Calculated properties

ωB97M-V/SMD//B3LYP-D4 with no outer waters run on aqueous [TiCl3(OH)2(H2O)]²⁻, distorted octahedral, doublet finished: minimum titanium–chlorine Wiberg bond index = 0.28, highest titanium–chlorine Wiberg bond order = 0.54, lowest Ti–hydroxide bond order (Wiberg) = 0.74, WBI_max(Ti–OH) = 0.75, Wiberg bond index (WBI) of the Ti–water bond = 0.16